We ran r2SCAN + SOC on RbScPo2 (R-3m) and found that its VB spin splitting is 0.00 meV, its valence-band linear Rashba/Dresselhaus spin-splitting coefficient is 0.00 eV Å, its spin-splitting energy ΔE (CB) is 0.00 meV and its k-linear conduction-band spin-splitting coefficient is 0.00 eV Å.